DFT results

Si(100)-(2×1), with one OH and one H on each dimer, and every OH on the same side of the row, band of the Hf-Cl stretch of Cl bonded to Hf (2 modes per cell) at the reacting site after the step O-H* + HfCl4 → O-HfCl3* + HCl, 1.2 nm² cell by r2SCAN+rVV10 (remark: not checked against measurements; this method's intensities are noisy on Si and Ge, and weak ones by twofold or more; the product may have lower forms) → out-of-plane IR intensity per cell 16 km/mol
OH-terminated α-cristobalite SiO2(101) with 4.9 single Si-OH groups per nm², band of the O-H stretch of OH bonded to Si (one mode per cell) at the reacting site after the step O-H* + MoOCl4 → O-MoOCl3* + HCl, A_cell = 1.6 nm² by r2SCAN+rVV10 (remark: not checked against measurements; the product may have lower forms) → out-of-plane IR intensity per cell 9.4 km/mol
NH2/NH-terminated β-Si3N4(0001) (6.0 NH2 nm⁻², 6.0 NH nm⁻²), band of the bend of CH bonded to two C and Hf (the 4th highest in wavenumber of 5 such; 5 modes per cell) at the reacting site after the step N-H* + Hf(MeCp)2Me(OMe) → N-Hf(MeCp)2(OMe)* + CH4, A_cell = 1.5 nm² by PBEsol (remark: not checked against measurements; the product may have lower forms; rough, from few k-points) → per-cell infrared absorption intensity summed over x and y in the surface plane 49 km/mol